compound, case, theory, remark, Gibbs free energy of reaction at 25 °C [kJ/mol]
aq. reaction producing GeF(OH)2(SiH3) + SiH4 from H2O + GeF(OH)(SiH3)2, "1 M in pure H2O, no dissociation, no explicit solvent waters", LC-ωPBE-D3(BJ)/SMD//B3LYP-D4, checked against only a few measurements, -34.1
the aqueous reaction HOCl + SiH3(GeH3) → HCl + SiH2(OH)(GeH3), "undissociated molecules at 1 mol/L in pure water, no explicit solvent", ωB97M-V/C-PCM//B3LYP-D4, checked against only a few measurements, -322.7